DFT results

## ZnSb2SeSCl2 (space group #8), using the HgSb2SeSCl2 cell parameters
r2SCANh results
calculated band-gap energy: 1.0 eV

## C31H19N3 (space group #9), (001) plane strained biaxially by -1.5%, remaining dimensions unchanged
r2SCAN+D3(BJ) results
remark: doubtful: the cell isn't fully relaxed
hole conductivity effective mass (directional harmonic mean): 3.806 m_0
mean biaxial stress (tension positive): -0.550 GPa

## YAgCuIn (space group F-43m)
PET-OMat-S (machine-learned potential) results
longitudinal wave speed cL in a polycrystal: 3.797 km/s
vt (polycrystal): 1.852 km/s
Debye characteristic temperature from elastic data: 228.6 K

## FrAg3S2 (space group P-3m1)
vdW-DF2 results
remark: doubtful: it relaxed to a cell whose proportions differ from the given one's by over 8%
hole conductivity effective mass (directional harmonic mean): 0.799 m_0
VRH shear modulus G: 5.31 GPa
isotropic Young's modulus in the Voigt–Reuss–Hill (VRH) scheme: 13.78 GPa
second-order elastic constant C11: 23.46 GPa
second-order elastic constant C12: 10.15 GPa

## BaIrPtSe6 (space group #149)
optB88-vdW results
density of states within about 0.2 eV of the Fermi energy: 0.866 states/eV per atom

## Ti2NiCd5 (space group #139)
PBEsol results
atomic volume: 17 Å^3/atom

## Sc2TiO (space group #194), biaxially strained by -1% in the (0001) plane
WC results
calculated band-gap energy: 0.0 eV

## L12 NbRu3 (space group #221)
PBEsol results
formation energy: -0.1 eV/atom

## Fe5Pt2 (space group C2/m)
MACE-MPA-0 (machine-learned potential) results
remark: without LO-TO splitting
highest phonon wavenumber at q = 0 (without LO–TO splitting): 236 cm-1

## ScRuZn5 (space group #123)
HSE06 results
formation energy: -0.1 eV/atom

## CuAl3P2S2 (space group #115)
PBEsol results
atomic volume: 19 Å^3/atom

## HfNbF6 (space group #225), biaxially strained by -0.5% in the (111) plane
LDA results
density of states within about 0.2 eV of the Fermi energy: 1.262 states/eV per atom

## NaAg3HfS4 (space group #46)
HSE06 results
calculated band-gap energy: 2.4 eV

## C5H12Cl2N4OZn (space group P-1)
r2SCAN+D3(BJ) results
remark: without LO-TO splitting
highest phonon wavenumber at q = 0 (without LO–TO splitting): 3580 cm-1

## MgZn2O3 (space group P-3m1), +0.8% biaxial strain in the (0001) plane
r²SCAN results
atomic volume: 10 Å^3/atom

## 3R graphite (carbon), ε_[11-20] = +0.75%, uniaxial
r2SCAN+rVV10 results
unit-cell parameter c: 10.03 Å
calculated density: 2.267 g/cc
average nearest-neighbor distance: 1.419 Å
shortest C–X distance (X in the first shell): 1.419 Å
largest C–ligand distance in the first coordination shell: 1.425 Å
average strain perpendicular to the loading direction: -0.025 %
lab value: unstrained C (graphite, P63/mmc): density 2.2 g/cm³ (293 K, average); unstrained C (rhombohedral graphite, R-3m): a = 2.461, c = 10.062 Å